Calculations on C9 Ta5 Ti7 (Cm, No. 8) with DFT-r2SCAN yield a density of 9.12 g/cm³, an energy above competing phases of 15 meV/atom, a cohesive energy of 7.61 eV/atom and a states at Fermi level of 0.137 per eV per atom.

With DFT-r2SCAN, we obtain for Ti3N2 (Pnma) a ratio of the second-greatest to the greatest of the three principal plasma energies of 0.75, a share of sunlight that a flat surface absorbs of 41 %, a transmittance of daylight through a film 10 nm thick of 21 %, a plasmonic quality −ε1/ε2 at 532 nm of 0.18, a reflectance at 532 nm of 57 % and a contrast of the reflectance between polarisations at 532 nm of 3 points.

With r²SCAN+rVV10, we obtain for P1 Rh1 S1 (Pca21, No. 29) a net moment of 0.00 μB per atom.

With DD-r²SCANH with spin-orbit coupling, we obtain for Na1 S2 Ta1 (P-6m2, No. 187) a theoretical band gap of 0.97 eV.

Calculations on Ga1 La1 N2 (Pna21, No. 33) with TASK yield a theoretical band gap of 3.18 eV.

Calculations on Cu3 K1 S2 (P-3m1, No. 164) with r²SCAN+rVV10 yield a density of 3.64 g/cm³, an energy above competing phases of 25 meV/atom and a cohesive energy of 3.81 eV/atom. In the lab, Cu3 K1 S2 (CsAg3S2 type, C2/m) shows a density of 4.46 g/cm³ (X-ray density, X-ray diffraction).

Calculations on Ir1 P2 (P21/c, No. 14) with DFT-r2SCAN yield a density of 9.22 g/cm³, an energy above competing phases of -137 meV/atom and a cohesive energy of 5.46 eV/atom. Experimentally, it has a density of 9.33 g/cm³ (arsenopyrite, 298 K).

With r²SCAN+rVV10, we obtain for InAlS2 (I4/mcm) a theoretical band gap of 0.00 eV.